Calculated properties

* rhombohedral intermetallic LaNi₃ [R-3m]: DFT (r2SCAN) density 8.70 g/cm³, energy above competing phases 7 meV/atom, cohesive energy 4.73 eV/atom, states at Fermi level 0.97 per eV per atom
* orthorhombic intermetallic Zr₃Ag₄Zn₂ [Cccm]: DFT (r2SCAN) density 8.62 g/cm³, energy above competing phases 24 meV/atom, cohesive energy 3.65 eV/atom, states at Fermi level 0.33 per eV per atom
* monoclinic C₆H₄SBr₂ [P2₁/c]: r²SCAN+rVV10 density 2.39 g/cm³, energy above competing phases 192 meV/atom, cohesive energy 4.69 eV/atom
* tetragonal Ho₅S₄Si [I4/m]: DFT (r2SCAN) density 7.62 g/cm³, energy above competing phases -1 meV/atom, states at Fermi level 0.32 per eV per atom
* orthorhombic Cd₂O₄Si [Pnma]: r²SCAN+rVV10 density 4.93 g/cm³, energy above competing phases 75 meV/atom, cohesive energy 4.74 eV/atom
* tetragonal intermetallic NpRu₂Zn [P4/mmm]: DFT (r2SCAN) density 13.17 g/cm³, energy above competing phases -37 meV/atom, cohesive energy 4.89 eV/atom, states at Fermi level 0.86 per eV per atom
* CdAl4As4S [Cm]: r²SCAN+rVV10 density 3.98 g/cm³, energy above competing phases -8 meV/atom, cohesive energy 3.82 eV/atom
* orthorhombic intermetallic ScInSn [Cmcm]: DFT (r2SCAN) density 6.65 g/cm³, energy above competing phases 11 meV/atom, cohesive energy 3.71 eV/atom, states at Fermi level 0.52 per eV per atom
* tetragonal strontium iron aluminum oxide (Sr₂FeAlO₆) [P4/mmm]: DFT (r2SCAN) density 5.39 g/cm³, energy above competing phases 18 meV/atom, cohesive energy 5.48 eV/atom, states at Fermi level 0.25 per eV per atom
* orthorhombic indium tin oxide (In₂SnO₅) [Pnnm]: DFT (r2SCAN) density 5.43 g/cm³, energy above competing phases 162 meV/atom, cohesive energy 4.48 eV/atom
* hexagonal Ba₈C₈F₁₆O₂₄PdZn₇ [P-6]: DFT (r2SCAN) density 5.05 g/cm³, energy above competing phases 20 meV/atom, cohesive energy 5.23 eV/atom
* triclinic iron gallium selenide (FeGa₁₁Se₃₀) [P1]: r²SCAN+rVV10 density 5.04 g/cm³, energy above competing phases 38 meV/atom, cohesive energy 3.28 eV/atom
* YCu3V4O12 [Im-3]: DFT (r2SCAN) density 5.79 g/cm³, energy above competing phases 59 meV/atom, cohesive energy 5.71 eV/atom, states at Fermi level 0.32 per eV per atom
* Y2CuTe [Cmcm]: r²SCAN+rVV10 density 6.06 g/cm³, energy above competing phases 44 meV/atom, cohesive energy 4.70 eV/atom, states at Fermi level 0.45 per eV per atom
* orthorhombic ordered Ba₀.₅Ca₀.₅Sn [Cmcm]: DFT (r2SCAN) density 5.03 g/cm³, energy above competing phases 35 meV/atom, cohesive energy 3.42 eV/atom, states at Fermi level 0.32 per eV per atom
* FeAu [P4/mmm]: DFT (r2SCAN) density 13.93 g/cm³, energy above competing phases 111 meV/atom, cohesive energy 3.93 eV/atom, states at Fermi level 0.53 per eV per atom